Calculated properties

1. Ru(0001), with a quarter layer of O in hcp hollows (2×2), band of the rock of CH3 bonded to C (mixed with the C-C stretch of CH bonded to two C and Pt; the lower in wavenumber of 2 such; one mode per cell) at the reacting site after the step Pt(MeCp)Me3 → Pt(MeCp)Me2* + Me*, 1.0 nm² cell: r2SCAN+rVV10 (remark: such values missed their lab check in r2SCAN+rVV10; the product may have lower forms) harmonic vibrational wavenumber ν̃ 981 cm⁻¹, harmonic wavenumber with deuterium substituted for hydrogen 773 cm⁻¹
2. hydroxylated monoclinic ZrO2(001), with 7.5 bridging OH per nm², gain peak (mostly the umbrella of CH3 bonded to Si) in the infrared difference spectrum (after less before, reacting groups only, field normal to the surface, 20 cm-1 line width) of the step O-H* + SiMe3(NMe2) → O-SiMe3* + HNMe2, 1.1 nm² cell: r2SCAN+rVV10 (remark: such values missed their lab check in r2SCAN+rVV10; the product may have lower forms) harmonic vibrational wavenumber ν̃ 1264 cm⁻¹
3. SiO2(101) (α-cristobalite, 4.9 single silanols/nm²), gain peak (mostly the O-H stretch of hydrogen-bonded OH bonded to Al and Si) in the infrared difference spectrum (after less before, reacting groups only, field normal to the surface, 20 cm-1 line width) of the step Al-O-H* + HfCl4 → Al-O-HfCl3* + HCl (earlier: AlMe3 monomer binds at O-H and loses Me as CH4, then H2O replaces the grafted group's Me with OH, releasing CH4 (twice)), 1.6 nm² surface cell: r2SCAN+rVV10 (remark: such values missed their lab check in r2SCAN+rVV10; the product may have lower forms) harmonic vibrational wavenumber ν̃ 3128 cm⁻¹
4. monoclinic hafnium(IV) oxide, Mg_Hf–S_O center, charge +2, at a 3-fold site of O, C1 symmetry, local vibrational mode: the highest of 2, mainly a stretch of O-S: RPBE at r2SCAN's lattice (remark: its lab check passed, but had no case like this) ω_harm 905 cm⁻¹
5. zinc-blende AlAs [F-43m], O on As's site next to a vacancy of Al, charge 0, C3v symmetry, local vibrational mode: the 2nd highest of 5: RPBE at r2SCAN's lattice (remark: the ground state's spin is unsure; may lie within the host's longitudinal optical band) harmonic frequency calculated in the 64-atom host supercell with one k-point 410 cm⁻¹
6. Mo(110) (clean), band of the bend of CH bonded to two C and Mo (mixed with the in-plane vibration of H bonded to three Mo; the 2nd highest in wavenumber of 3 such; one mode per cell) at the reacting site after the step C5H5* → C5H4* + H* (earlier: Cp is adsorbed alone), 1.1 nm² surface cell: rev-vdW-DF2 (remark: such values missed their lab check in r2SCAN+rVV10; the product may have lower forms) harmonic vibrational wavenumber ν̃ 826 cm⁻¹
7. bare Ir(111), band of the antisymmetric N-C stretch of CH3 bonded to N (mixed with the rock of CH3 bonded to N; the lower in wavenumber of 2 such; one mode per cell) at the reacting site after the step SiMe3* → SiMe2* + Me* (earlier: SiMe3(NMe2) dissociates at its bond to NMe2), 1.0 nm² cell: DFT-PBEsol (remark: such values missed their lab check in r2SCAN+rVV10; the product may have lower forms) harmonic vibrational wavenumber ν̃ 987 cm⁻¹
8. zinc-blende SiGe [F-43m], P on Ge's site next to interstitial O, an ordered alloy, charge -1, C2v symmetry, local vibrational mode: the 4th highest of 8: DFT-r2SCAN ω_harm 432 cm⁻¹
9. (0001) face of beta-Si3N4 carrying 6.0 NH2 sites and 6.0 NH sites per nm², band of the less bonded N-H stretch of hydrogen-bonded NH2 bonded to Hf and Si (one mode per cell) at the reacting site before the step N-HfCl2(NH2)* + NH3 → N-HfCl(NH2)2* + HCl (earlier: HfCl4 binds at N-H and loses Cl as HCl, then NH3 replaces the grafted group's Cl with NH2, releasing HCl), 1.5 nm² surface cell: rev-vdW-DF2 (remark: such values missed their lab check in r2SCAN+rVV10) harmonic vibrational wavenumber ν̃ 3407 cm⁻¹
10. hydroxylated α-Al2O3(0001) surface with 15.3 bridging OH groups per nm², band of the O-H stretch of OH bonded to two Al (one mode per cell) at the reacting site after the step O-H* + (O)2HfCl2* → (O)3HfCl* + HCl (earlier: HfCl4 binds at O-H and loses Cl as HCl, then the grafted group loses Cl as HCl to another O-H), 1.4 nm² surface cell: rev-vdW-DF2 (remark: such values missed their lab check in r2SCAN+rVV10; the product may have lower forms) harmonic vibrational wavenumber ν̃ 3695 cm⁻¹
11. 4H-carborundum [P6_3mc, #186], Mg_Si, 4H polytype, charge 0, C3v symmetry, local vibrational mode: the 3rd highest of 3, mostly of atoms other than the defect's Mg, degenerate, in a phonon gap: DFT-r2SCAN (remark: its lab check passed, but had no case like this) ω_harm 647 cm⁻¹, harmonic frequency calculated in the 96-atom host supercell with one k-point 647 cm⁻¹, harmonic vibrational wavenumber after ²⁴Mg → ²⁶Mg substitution of the defect Mg atom 646 cm⁻¹
12. bare W(110), band of the rock of CH3 bonded to N (the 2nd highest in wavenumber of 3 such; one mode per cell) at the reacting site after the step SiMe3(NMe2) → SiMe3* + NMe2*, 1.1 nm² cell: rev-vdW-DF2 (remark: such values missed their lab check in r2SCAN+rVV10; the product may have lower forms) harmonic vibrational wavenumber ν̃ 1092 cm⁻¹
13. wurtzite GaN [P63mc], P on N's site next to interstitial Ga, charge +1, C1 symmetry, local vibrational mode: the 2nd highest of 4 found about its light atoms, in a phonon gap: HSE06 at r2SCAN's lattice (remark: its lab check passed, but had no case like this) ω_harm 420 cm⁻¹
14. bare Ni(111), band of the symmetric Ni-Cl stretch of Cl bonded to three Ni (mixed with the motion of the slab's own bonds; one mode per cell) at the reacting site after the step MoO2Cl2 → MoO2Cl* + Cl*, 0.8 nm² cell: rev-vdW-DF2 (remark: such values missed their lab check in r2SCAN+rVV10; the product may have lower forms) harmonic vibrational wavenumber ν̃ 307 cm⁻¹
15. O-capped TiN(111), 1 ML O at next-layer N sites, H on one O in three, band of the rock of CH3 bonded to Si (mixed with the antisymmetric Si-C stretch of CH3 bonded to Si; the 2nd highest in wavenumber of 3 such; 2 modes per cell) at the reacting site after the step O-H* + SiMe3(NMe2) → O-SiMe3* + HNMe2, 0.9 nm² surface cell: DFT-PBEsol (remark: such values missed their lab check in r2SCAN+rVV10; an idealized termination; the product may have lower forms) intensity-weighted harmonic frequency ΣI_iω_i/ΣI_i 749 cm⁻¹
16. c-boron nitride, N_i, charge +1, D2d symmetry, local vibrational mode: the only one, mainly a stretch of N-N: RPBE at r2SCAN's lattice ω_harm 1669 cm⁻¹
17. SH/H-terminated Ge(100)-(2×1) (one of each per dimer, all SH on the same side of the dimer row), band of the S-H stretch of weakly hydrogen-bonded SH bonded to Ge (one mode per cell) at the reacting site before the step S-H* + SiMe3(NMe2) → S-SiMe3* + HNMe2, 1.3 nm² surface cell: rev-vdW-DF2 harmonic vibrational wavenumber ν̃ 2484 cm⁻¹
18. gallium monoarsenide, O_As–Si_As center, charge 0, Cs symmetry, local vibrational mode: the 2nd highest of 6: RPBE at r2SCAN's lattice harmonic frequency calculated in the 64-atom host supercell with one k-point 397 cm⁻¹
19. hexagonal lanthanum sesquioxide [P-3m1, #164], Al_La–Si_La center, charge -1, C1 symmetry, local vibrational mode: the highest of 7, mainly a stretch of O-Al: RPBE at r2SCAN's lattice (remark: its lab check passed, but had no case like this; the structure may be metastable in r2SCAN) ω_harm 694 cm⁻¹
20. wurtzite AlN [P63mc], B on Al's site next to interstitial N, charge +1, Cs symmetry, local vibrational mode: the highest of 2, mainly a stretch of N-N: HSE06 at r2SCAN's lattice (remark: the ground state's spin is unsure) ω_harm 1541 cm⁻¹
21. Al(111) (clean), band of the rock of CH3 bonded to N (the highest in wavenumber of 4 such; one mode per cell) at the reacting site after the step SiMe3(NMe2) → SiMe3* + NMe2*, 1.1 nm² surface cell: rev-vdW-DF2 (remark: such values missed their lab check in r2SCAN+rVV10; the product may have lower forms) harmonic vibrational wavenumber ν̃ 1226 cm⁻¹
22. Si(110) with 100% of its topmost atoms present as Si–H (one H each), band of the antisymmetric Si-C stretch of CH3 bonded to Si (mixed with the rock of CH3 bonded to Si; 2 modes per cell) at the reacting site after the step Si-H* + SiMe3(NMe2) → Si-SiMe3* + HNMe2, 1.3 nm² surface cell: rev-vdW-DF2 (remark: the product may have lower forms) intensity-weighted harmonic frequency ΣI_iω_i/ΣI_i 672 cm⁻¹
23. tetragonal rutile tin(IV) oxide, N_O–Sb_Sn center, charge 0, Cs symmetry, local vibrational mode: the only one: HSE06 at r2SCAN's lattice (remark: its lab check passed, but had no case like this) ω_harm 873 cm⁻¹
24. cubic diindium trioxide, C_O–F_O center, charge +1, C1 symmetry, local vibrational mode: the 3rd highest of 3, mostly of atoms other than the defect's C and F, in a phonon gap: RPBE at r2SCAN's lattice (remark: its lab check passed, but had no case like this; may lie within the host's longitudinal optical band) ω_harm 265 cm⁻¹
25. zinc-blende CdTe [F-43m], Cl on Te's site next to In on Cd's site, charge 0, C3v symmetry, local vibrational mode: the only one, 2-fold degenerate: PBEsol at r2SCAN's lattice (remark: may lie within the host's longitudinal optical band) harmonic frequency calculated in the 64-atom host supercell with one k-point 154 cm⁻¹
26. 2H-tungsten(IV) selenide [P6_3/mmc, #194], Mo_W–H_i center, 2H polytype, at the measured lattice, charge 0, C2v symmetry, local vibrational mode: the highest of 3: DFT-HSE06 harmonic frequency calculated in the 72-atom host supercell with one k-point 1353 cm⁻¹